Calculated properties

| crystal | symmetry | case | functional | result |
|---|---|---|---|---|
| Cu3Ti-type Cu3Sn | - | - | DFT-LDA | density of states within about 0.4 eV of the Fermi energy 0.263 states/eV per atom |
| RhTi2 | C2/m, #12 | - | HSE06 hybrid DFT | density of states within about 0.4 eV of the Fermi energy 0.635 states/eV per atom |
| HfTiPd2Ni2Al2 | Pmn21 | 2 + 2 superlattice | DFT (PBEsol) | density of states within about 0.4 eV of the Fermi energy 0.674 states/eV per atom |
| AlNbTa | P63/mmc, #194 | - | TASK | density of states within about 0.4 eV of the Fermi energy 0.597 states/eV per atom |
| ordered IrRh2Al1.5Ga1.5 | Pmmm, #47 | 2 + 2 superlattice | r2SCAN meta-GGA | density of states within about 0.4 eV of the Fermi energy 0.353 states/eV per atom |
| AlB2-type lutetium diboride | - | - | MVS | density of states within about 0.4 eV of the Fermi energy 0.247 states/eV per atom |
| CZr4 | Pm-3m, #221 | - | DFT (PBEsol) | density of states within about 0.4 eV of the Fermi energy 1.122 states/eV per atom |
| Ti2SeS | P-6m2 | 2 + 2 superlattice | DFT (PBEsol) | density of states within about 0.4 eV of the Fermi energy 0.345 states/eV per atom |
| ordered Mo0.5W0.5Pt2 | Pmmm, #47 | 1 + 1 superlattice | DFT-LDA | density of states within about 0.4 eV of the Fermi energy 0.561 states/eV per atom |
| SSeTa | R3m, #160 | 2 + 2 superlattice | r2SCAN+D3(BJ) | density of states within about 0.4 eV of the Fermi energy 0.619 states/eV per atom |
| CoPd6Zn | P-6m2, #187 | 1 + 1 superlattice | optPBE-vdW | density of states within about 0.4 eV of the Fermi energy 1.168 states/eV per atom; near-E_F spin polarization -39.04 %; maximum spin magnetic moment on a single atom 1.980 μ_B |
| CuLuSi | P63/mmc, #194 | - | DFT (PBEsol) | density of states within about 0.4 eV of the Fermi energy 0.394 states/eV per atom |
| Co2PdPtSi2 | P-4m2, #115 | - | r2SCAN meta-GGA | density of states within about 0.4 eV of the Fermi energy 0.554 states/eV per atom |
| GaMoRh2 | I4/mmm, #139 | - | mBEEF | density of states within about 0.4 eV of the Fermi energy 0.713 states/eV per atom |
| CoInPdTi | P4/nmm, #129 | - | DFT (PBEsol) | density of states within about 0.4 eV of the Fermi energy 0.685 states/eV per atom; near-E_F spin polarization 15.47 %; maximum spin magnetic moment on a single atom 0.571 μ_B |
| PtZn3 | I4/mmm, #139 | - | optB88-vdW | density of states within about 0.4 eV of the Fermi energy 0.237 states/eV per atom |
| NiPdSi | P4/nmm | - | DFT (PBEsol) | density of states within about 0.4 eV of the Fermi energy 0.179 states/eV per atom |
| BaCuGe2 | Cmcm, #63 | - | v2-sregTM | density of states within about 0.4 eV of the Fermi energy 0.448 states/eV per atom |
| MoS6Se2SnTa2 | Pm, #6 | 1 + 1 superlattice | r2SCAN+rVV10 | density of states within about 0.4 eV of the Fermi energy 0.370 states/eV per atom |
| Al4OsRu | Pmc21, #26 | 1 + 1 superlattice | DFT-LDA | density of states within about 0.4 eV of the Fermi energy 0.393 states/eV per atom |
| Ti2AgAu | P2/m | 4 + 4 superlattice | DFT-LDA | density of states within about 0.4 eV of the Fermi energy 1.260 states/eV per atom; near-E_F spin polarization 3.07 % |
| As2CuLaNaNi | P-6m2, #187 | 2 + 2 superlattice | HSE06 hybrid DFT | density of states within about 0.4 eV of the Fermi energy 0.285 states/eV per atom; modulus of rigidity (Hill average) 33.74 GPa; Hill Young's modulus E_H 83.47 GPa; C11 148.0 GPa; C12 65.23 GPa; C13 21.00 GPa |
| Mo3W3Si2 | R32 | 1 + 1 superlattice | DFT (PBEsol) | density of states within about 0.4 eV of the Fermi energy 0.454 states/eV per atom; modulus of rigidity (Hill average) 144.2 GPa; Hill Young's modulus E_H 369.6 GPa; frequency of the highest optical mode at Γ in the computed cell 334.3 cm-1; VRH Poisson's ratio 0.282; longitudinal sound speed in the polycrystalline material 6.088 km/s |
| AuPdTi | Cmmm, #65 | 1 + 1 superlattice | r2SCAN meta-GGA | density of states within about 0.4 eV of the Fermi energy 0.458 states/eV per atom |
| ordered MnFe2Si0.5Ge0.5 | P4/mmm, #123 | 1 + 1 superlattice | r2SCAN meta-GGA | density of states within about 0.4 eV of the Fermi energy 0.504 states/eV per atom; near-E_F spin polarization -23.71 %; maximum spin magnetic moment on a single atom 2.769 μ_B |
| YGa2 | Fd-3m | - | BEEF-vdW | density of states within about 0.4 eV of the Fermi energy 0.464 states/eV per atom |
| SnY | Cmcm, #63 | - | LAK | density of states within about 0.4 eV of the Fermi energy 0.488 states/eV per atom |
| ordered TiMoGe0.5Si0.5 | P4mm, #99 | - | r2SCAN+rVV10 | density of states within about 0.4 eV of the Fermi energy 0.799 states/eV per atom |
| Nb2Ni3 | P4/nmm, #129 | - | DFT (PBEsol) | density of states within about 0.4 eV of the Fermi energy 0.679 states/eV per atom |
| CdPdPtSc | I-4m2, #119 | - | vdW-DF-cx | density of states within about 0.4 eV of the Fermi energy 0.499 states/eV per atom |
| CoNb6Rh | P-4m2, #115 | 2 + 2 superlattice | DFT (PBEsol) | density of states within about 0.4 eV of the Fermi energy 0.964 states/eV per atom |
| ordered Sr0.5Ca0.5GeN | P21/m, #11 | 2 + 2 superlattice | r2SCAN meta-GGA | density of states within about 0.4 eV of the Fermi energy 0.177 states/eV per atom; modulus of rigidity (Hill average) 45.96 GPa; Hill Young's modulus E_H 115.3 GPa; VRH Poisson's ratio 0.255; longitudinal sound speed in the polycrystalline material 5.368 km/s; transverse elastic wave velocity in the polycrystal 3.080 km/s |